First-principles data

According to optB88-vdW//r2SCAN+rVV10, the reaction HfCp2Cl2 → Hf(C5H5)2Cl* + Cl* (HfCp2Cl2 = dichlorobis(cyclopentadienyl)hafnium) at a full inhibitor layer of acetic acid (bound by AcOH → C2H3O2* + ½ H2; 7.6 per nm²) on clean (0001) facet of Ru (surface cell area 1.57 nm²) (remark: not checked against measurements; a surface atom is drawn up, over an unknown barrier; an inhibitor lifts off the surface, over an unknown barrier; from a constrained structure, not a true saddle; includes a rearrangement of the surface; the inhibitors move aside, over an unknown barrier) has a ΔE_TS (vs. separated reactants) of 3.16 eV, a barrier height measured from the adsorbed state of 3.76 eV and a change in transition-state energy due to the inhibitor (inhibited − uninhibited, most favorable site on each) of 4.70 eV.

According to transition-state theory on RPBE//r2SCAN+rVV10, the etch step *IrF3 + *F → IrF4(g) (the Ir is an adatom, and takes F from the terrace) on Ir(111) whose terrace holds 8.8 F atoms per nm² (1.02 nm² supercell) (remark: not checked against measurements; the products lie above the transition state) has a base-10 logarithm of the rate constant over the barrier, in s⁻¹, at 25 °C of -3.0, a base-10 logarithm of the rate constant over the barrier, in s⁻¹, at 250 °C of 3.8 and a base-10 logarithm of the rate constant over the barrier, in s⁻¹, at 600 °C of 7.4.

At the harmonic transition-state theory on optB88-vdW//rev-vdW-DF2 level, surface decomposition of SiFN(CH3)2* to SiN(CH3)2* + F* on the Si termination of TiSi2(111) in the C54 phase (remark: the same calculation in rev-vdW-DF2 missed its lab check on barriers) shows a 200 °C forward rate constant, log10(k/s⁻¹) of 5.5, a 300 °C forward rate constant, log10(k/s⁻¹) of 7.0, a 400 °C forward rate constant, log10(k/s⁻¹) of 8.1 and a log10 of the reverse rate constant in s⁻¹ at 300 °C, per site at unit coverages of 9.7.

According to ωB97M-V//ωB97X-D3(BJ), the gas-phase ligand exchange Ir(CH2CHCH2)(CO)3 + Si2H6 → IrH(CO)3 + CH2CHCH2SiH2SiH3 (remark: not checked against measurements) has a Δ_rH(298 K) of 12.8 kJ mol⁻¹, a reaction Gibbs free energy (T = 100 °C, p = 1 bar) of -3.1 kJ mol⁻¹, a reaction Gibbs free energy (T = 200 °C, p = 1 bar) of -7.2 kJ mol⁻¹, a reaction Gibbs free energy (T = 300 °C, p = 1 bar) of -11.2 kJ mol⁻¹ and a reaction Gibbs free energy (T = 400 °C, p = 1 bar) of -15.2 kJ mol⁻¹.

According to transition-state theory on rev-vdW-DF2//r2SCAN+rVV10, the reaction Ta(NMe2)5 → TaC8H23N4* + C2H6N* + H* (in which further bonds part too; Ta(NMe2)5 = pentakis(dimethylamido)tantalum) on clean (110) facet of Mo (supercell area 1.12 nm², p_gas = 10 Pa) (remark: this method missed its lab check on sticking probabilities; a lower path may exist; other bonds change too; the adsorbed molecule has a nearly broken bond) has an Arrhenius activation energy at 250 °C, relative to the adsorbed state of 0.11 eV and a log10 k_fwd (k_fwd in s⁻¹, adsorbed reactant) at 250 °C of 12.3.

According to ωB97X-D3(BJ), gaseous SbCl4⁺ (singlet, cation of: antimony tetrachloride) has a centre-to-ligand Sb–Cl distance of 2.221 angstrom, a narrowest Cl–Sb–Cl angle of 109 degrees and a widest angle at antimony between two Sb–Cl bonds of 110 degrees.

At the PBEsol level, surface V_Al on Ru2Al3(001) (Os2Al3 prototype, Al termination) (most stable termination, unreconstructed) (remark: the same calculation in r2SCAN missed its lab check on pure metals' adatoms; uses lower magnetic states in which it wasn't relaxed) shows an E_m of 1.42 eV and a sum of formation and migration energies for diffusion, stoichiometric composition at 300 °C of 3.22 eV.

At the r2SCAN+rVV10 level, the polar Pca2₁ phase of ZrO2 with 3.12 cat.% Ca and compensating vacancies on 1.56% of O sites ((111) film, +3% biaxial strain, one Zr31CaO63 SQS) shows a mean Born charge of calcium of 2.53 e, a mean Born charge of zirconium of 5.34 e and a mean Born charge of oxygen of -2.67 e.

According to DD-RSH-CAM, an interstitial F atom (F_i) in 2H-tungsten disulfide (remark: a lower state may be missing; this method missed its lab check) has a (+/-) charge transition level above the VBM of 0.13 eV and a (+/-) charge transition level below the CBM of 1.49 eV.

According to PBEsol ΔSCF on r2SCAN+rVV10 geometries, a Cl atom (in Cl4Si2; bonded to Si; Cl-Si 2.03 Å; one of 2 alike) of reacted Si2Cl6 (split into Cl4Si2 (on O and Zr) and 2 × Cl (on Zr)) on clean monoclinic ZrO2(-111) surface (at a coverage of 0.75/nm²) (remark: its lab check passed, but had no case like this; other products may be lower) has a Cl 2p3/2 binding energy (referenced to the vacuum level of the adsorbate-free surface, calibrated to one measured line) of 205.38 eV.

At the ωB97M-V/SMD//B3LYP-D4 with 12 explicit outer waters level, the acid dissociation [Pt(OH)2(H2O)2] ⇌ [Pt(OH)3(H2O)]⁻ + H⁺ in water (remark: this method missed its lab check; the method's mean absolute error on like measurements is 1.6 log units) shows an acidity constant pK_a at 25 °C of 8.1 and a Δ_rG° at 25 °C of 46.1 kJ mol⁻¹.

According to PBEsol ΔSCF on r2SCAN+rVV10 geometries, a surface Si atom (bonded to 3 O, and to O of the adsorbate; 1.8 Å below the adsorbate-free surface's top heavy atom) beside reacted HCHO (turned into CH3O2 (with OH from the slab, on Si)) on low-cristobalite SiO2 (101) facet terminated by single silanols at 4.9/nm² (at a coverage of 0.61/nm²) (remark: its lab check passed, but had no case like this; other products may be lower) has a Si 2p3/2 binding energy (referenced to the vacuum level of the adsorbate-free surface, calibrated to one measured line) of 108.31 eV and a Si 2p3/2 BE shift from the substrate signal of -0.09 eV.

At the transition-state theory on r2SCAN+rVV10 level, the reaction O-[C3H9Si]* + HfCl4 → O-HfCl3* + [C3H9Si]Cl at a full inhibitor layer of (dimethylamino)trimethylsilane (bound by SiMe3(NMe2) + H* → SiC3H9* + C2H7N; 2.5 per nm²) on OH-terminated disordered RuO2 layer on Ru(0001) at 3.8 OH/nm², modelling native ruthenium oxide (supercell area 1.57 nm², p_gas = 10 Pa) (remark: not checked against measurements; one patch of a glass that a learned potential made; with estimated vibrations) shows a log10(r_net / s⁻¹) per site at 150 °C, competing reactions neglected of -24.4, a log10(r_net / s⁻¹) per site at 250 °C, competing reactions neglected of -20.1 and a log10(r_net / s⁻¹) per site at 350 °C, competing reactions neglected of -17.1.

According to ωB97X-D3(BJ), gaseous SnH2Et2 (name: diethyldihydridotin) has a vibrational zero-point energy of 3.936 eV.

At the B3LYP-D4/C-PCM with no outer waters level, aqueous [Ga(CH3S)(H2O)5]²⁺ (octahedral, singlet, ligand bound by 1 thiol S; ligand, in any protonation state: methanethiolate) shows a highest ν_harm of 3798 cm⁻¹.

According to B3LYP-D4/C-PCM with 12 explicit outer waters, [CuF3(OH)(H2O)]²⁻ dissolved in water (square pyramidal, doublet) has an av. Cu–F bond distance of 1.972 angstrom, a mean Cu–O(hydroxo) distance of 1.927 angstrom, a mean Cu–O(water) bond distance of 2.409 angstrom, a n_HB donated to outer-shell waters of 2 and a number of solute–outer water hydrogen bonds with the solute as acceptor of 10.